First-principles data

Compound, Case, Functional, Remark, Assigned motion's contribution to the vibrational band [%]
α-cristobalite SiO2(101) with a single-silanol density of 4.9 nm⁻², "band of the wag of NH2 bonded to Hf (mixed with the Hf-N stretch of NH2 bonded to Hf; one mode per cell) at the reacting site after the step O-HfCl3* + NH3 → O-HfCl2(NH2)* + HCl (earlier: HfCl4 binds at O-H and loses Cl as HCl), 1.6 nm² cell", r2SCAN+rVV10, "the product may have lower forms; less sure, as it couples to atoms that were held", 66